Calculated properties

Ba3Sr4 (I4/mmm) was studied in GGA-PBEsol, where its density of states within about 0.4 eV of the Fermi level equals 1.380 states/eV per atom.
Within r2SCAN meta-GGA, chromium replacing niobium in NbFeIr2 (P4/mmm) (1/8 substitution) (remark: doubtful) is found to have a density of states within about 0.4 eV of the Fermi level of 0.703 states/eV per atom, a spin polarisation near the Fermi level of -13.74 %, a net spin moment of the cell of 15.43 μB and a largest spin moment on one atom of 2.625 μB.
Within TM, a neutral vacancy on the selenium sublattice (next to 2 Te) in BaTeSe (Imm2) (supercell size: 36 atoms) is found to have a density of states within about 0.4 eV of the Fermi level of 0.163 states/eV per atom.
Ta substituting for Nb in NbW2Mo (Fm-3m) (25% Ta) was studied in GGA-PBEsol, where its density of states within about 0.4 eV of the Fermi level equals 0.434 states/eV per atom.
Sn substituting for Nb in A15 Nb3Ge (Pm-3n) (1 in 24) was studied in DFT-LDA, where its density of states within about 0.4 eV of the Fermi level equals 0.872 states/eV per atom.
Within GGA-PBEsol, Hf substituting for Fe in FePt3 (P4/mmm) (1 in 8) is found to have a density of states within about 0.4 eV of the Fermi level of 0.885 states/eV per atom, a spin polarisation near the Fermi level of -3.30 %, a net spin moment of the cell of 4.652 μB and a largest spin moment on one atom of 3.332 μB.
Within r2SCAN meta-GGA, VCo (Pm-3m) is found to have a density of states within about 0.4 eV of the Fermi level of 0.675 states/eV per atom, a spin polarisation near the Fermi level of 71.05 % and a largest spin moment on one atom of 1.548 μB.
Within HSE06 hybrid DFT, Co4Si3Ge (Cm) is found to have a density of states within about 0.4 eV of the Fermi level of 0.312 states/eV per atom.
Within TM, O substituting for F (6-fold site) in Rb2PdF5 (P4/mmm) (1 in 20) is found to have a density of states within about 0.4 eV of the Fermi level of 0.116 states/eV per atom.
Within r2SCAN meta-GGA, NbRuSi (P-62m) is found to have a density of states within about 0.4 eV of the Fermi level of 0.634 states/eV per atom.
Within r2SCAN+D3(BJ), a neutral vacancy on the sulfur sublattice (site 4 of 6) in TaW2S6 (Cm) (supercell size: 27 atoms) is found to have a density of states within about 0.4 eV of the Fermi level of 0.340 states/eV per atom.
TiMoCu (P4/nmm) was studied in HISS, where its density of states within about 0.4 eV of the Fermi level equals 0.375 states/eV per atom.